First-principles data

V2MoB6 (space group P6/mmm) by r²SCAN -> magnetic moment per atom 0.00 μ_B/atom
Mg3Ti2O5 (space group I4/mmm), (001) surface by r²SCAN -> surface formation energy 0.97 J m⁻²
LaIrAs (space group I41md, #109) by r2SCAN+rVV10 -> magnetic moment per atom 0.00 μ_B/atom
ScInS2 (space group P63/mmc, #194) by r2SCAN+rVV10 -> E_form -1.52 eV atom⁻¹